First-principles data

| Crystal | Case | Method | Remark | e²qQ/h of ⁷³Ge [MHz] | Site spin magnetisation (Voronoi-cell integration) [electrons] |
|---|---|---|---|---|---|
| argutite (GeO₂) | arsenic atom occupying a germanium lattice site (As_Ge), charge 0, spin 1/2, about D2h symmetry, nucleus: Ge with 6 O at 1.86 to 1.91 Å, 3.45 Å from the atom with the most spin, mean of 4 alike | PBEsol on HSE06 geometries | this charge is never the stable one | 16.8 | 0.007 |